First-principles data

Compound & Space group & System & Functional & Remark & Result \\
\hline
Sr$_{4}$Sb$_{2}$O & I4/mmm, No. 139 & in the Sr$_{4}$As$_{2}$O lattice & PBE & - & minimum optical phonon frequency ω$_{min}$ at the Γ point (imaginary modes negative) 70.60 cm⁻¹ \\
NbTeSe & - & freestanding sheet & MACE-MPA-0 (machine-learned potential) & - & minimum optical phonon frequency ω$_{min}$ at the Γ point (imaginary modes negative) 85.94 cm⁻¹ \\
InB$_{2}$N$_{3}$ & Cm, No. 8 & - & PET-OMAD-S (machine-learned potential) & - & minimum optical phonon frequency ω$_{min}$ at the Γ point (imaginary modes negative) 154.9 cm⁻¹ \\
Ge$_{2}$P$_{2}$Te & - & freestanding sheet, ε$_{biax}$ = +2.4% in plane & MACE-MPA-0 (machine-learned potential) & - & minimum optical phonon frequency ω$_{min}$ at the Γ point (imaginary modes negative) 14.92 cm⁻¹ \\
MgCdSSe & Pmm2 & -3% biaxial strain in the (001) plane & PBEsol & - & minimum optical phonon frequency ω$_{min}$ at the Γ point (imaginary modes negative) 56.24 cm⁻¹; average high-frequency dielectric constant 5.532 \\
ScPb$_{2}$BiO$_{6}$ & Fm$\bar{3}$m, No. 225 & - & PBE & - & minimum optical phonon frequency ω$_{min}$ at the Γ point (imaginary modes negative) -169.8 cm⁻¹ \\
ScSbSeTe$_{2}$ & - & freestanding sheet, ε$_{biax}$ = -1.2% in plane & PBEsol & - & minimum optical phonon frequency ω$_{min}$ at the Γ point (imaginary modes negative) 48.28 cm⁻¹ \\
rutile-type PdF$_{2}$ & - & - & r2SCAN & - & minimum optical phonon frequency ω$_{min}$ at the Γ point (imaginary modes negative) -174.7 cm⁻¹ \\
BiSbO$_{4}$ & Cmmm, No. 65 & P = 4 GPa & PBE & - & minimum optical phonon frequency ω$_{min}$ at the Γ point (imaginary modes negative) 46.76 cm⁻¹ \\
Ag5Al3Sb4 & Pmm2 & - & PET-MAD-S 1.6 (machine-learned potential) & - & minimum optical phonon frequency ω$_{min}$ at the Γ point (imaginary modes negative) -50.67 cm⁻¹ \\
InSbPAs & Pmm2, No. 25 & - & PET-OMat-S (machine-learned potential) & - & minimum optical phonon frequency ω$_{min}$ at the Γ point (imaginary modes negative) 54.47 cm⁻¹ \\
In$_{3}$Ga$_{2}$AlP$_{6}$ & P3m1, No. 156 & - & PBEsol & - & minimum optical phonon frequency ω$_{min}$ at the Γ point (imaginary modes negative) 36.87 cm⁻¹ \\
GeSi3 & Imm2 & +0.5% biaxial strain in the (010) plane & PBEsol & - & minimum optical phonon frequency ω$_{min}$ at the Γ point (imaginary modes negative) 71.17 cm⁻¹ \\
Mg$_{5}$S$_{3}$Se$_{2}$ & Cm, No. 8 & - & PET-OMat-S (machine-learned potential) & - & minimum optical phonon frequency ω$_{min}$ at the Γ point (imaginary modes negative) 64.06 cm⁻¹ \\
HfZrS$_{2}$Se$_{2}$ & C2, No. 5 & - & PET-OMat-S (machine-learned potential) & - & minimum optical phonon frequency ω$_{min}$ at the Γ point (imaginary modes negative) 40.51 cm⁻¹ \\
alpha-MoSi$_{2}$ & - & (110) in-plane biaxial strain of +1.5% & MACE-MPA-0 (machine-learned potential) & - & minimum optical phonon frequency ω$_{min}$ at the Γ point (imaginary modes negative) 230.2 cm⁻¹ \\
Bi$_{2}$Te$_{2}$Se & R$\bar{3}$m, No. 166 & -4.5% biaxial strain in (0001), no Poisson relaxation & GFN1-xTB (tight binding) & - & minimum optical phonon frequency ω$_{min}$ at the Γ point (imaginary modes negative) 54.43 cm⁻¹ \\
TlCuO & Cmme, No. 67 & - & PBEsol & - & minimum optical phonon frequency ω$_{min}$ at the Γ point (imaginary modes negative) -52.19 cm⁻¹ \\
ScGaAlN3 & P3m1 & - & MACE-MPA-0+D3(BJ) (machine-learned potential) & - & minimum optical phonon frequency ω$_{min}$ at the Γ point (imaginary modes negative) 123.7 cm⁻¹ \\
WO3 & Pm-3m & -0.5% biaxial strain in the (001) plane & PBEsol & doubtful & minimum optical phonon frequency ω$_{min}$ at the Γ point (imaginary modes negative) -313.2 cm⁻¹ \\
hexagonal ZnS & - & - & PET-OMat-S (machine-learned potential) & - & minimum optical phonon frequency ω$_{min}$ at the Γ point (imaginary modes negative) 75.00 cm⁻¹ \\
SrZrO$_{2}$Te & P4/mmm, No. 123 & - & PBE & - & minimum optical phonon frequency ω$_{min}$ at the Γ point (imaginary modes negative) -194.7 cm⁻¹ \\
Sb$_{3}$AlAs$_{4}$ & Pmm2, No. 25 & - & PBE & - & minimum optical phonon frequency ω$_{min}$ at the Γ point (imaginary modes negative) 45.99 cm⁻¹ \\
SrSnO$_{3}$ & Imma, No. 74 & - & PBE & - & minimum optical phonon frequency ω$_{min}$ at the Γ point (imaginary modes negative) 76.33 cm⁻¹; average high-frequency dielectric constant 4.530; isotropically averaged refractive index n(λ → ∞) 2.128 \\
Mg$_{2}$Br$_{3}$I & P3m1, No. 156 & - & PBE+D3(BJ) & - & minimum optical phonon frequency ω$_{min}$ at the Γ point (imaginary modes negative) 24.13 cm⁻¹; average high-frequency dielectric constant 3.700 \\
Sn$_{3}$Si$_{5}$ & P$\bar{4}$3m, No. 215 & - & MACE-MPA-0 (machine-learned potential) & - & minimum optical phonon frequency ω$_{min}$ at the Γ point (imaginary modes negative) 79.07 cm⁻¹ \\
Zn$_{2}$SSe & P$\bar{4}$m2, No. 115 & - & vdW-DF2 & - & minimum optical phonon frequency ω$_{min}$ at the Γ point (imaginary modes negative) 68.84 cm⁻¹ \\
In$_{3}$BP$_{4}$ & P$\bar{4}$3m, No. 215 & - & PBE & - & minimum optical phonon frequency ω$_{min}$ at the Γ point (imaginary modes negative) 70.50 cm⁻¹ \\
Na$_{2}$TaNbO$_{6}$ & P4/mmm, No. 123 & - & MACE-MPA-0 (machine-learned potential) & - & minimum optical phonon frequency ω$_{min}$ at the Γ point (imaginary modes negative) -150.6 cm⁻¹ \\
TaMo & Cmmm, No. 65 & - & PET-OMat-S (machine-learned potential) & - & minimum optical phonon frequency ω$_{min}$ at the Γ point (imaginary modes negative) 159.9 cm⁻¹ \\
Y$_{2}$ScInN$_{4}$ & R3m, No. 160 & - & PBEsol & - & minimum optical phonon frequency ω$_{min}$ at the Γ point (imaginary modes negative) 91.23 cm⁻¹; average high-frequency dielectric constant 9.947 \\
CuAu-ordered Ga$_{2}$PAs & - & - & PBE+SOC & - & minimum optical phonon frequency ω$_{min}$ at the Γ point (imaginary modes negative) 88.23 cm⁻¹ \\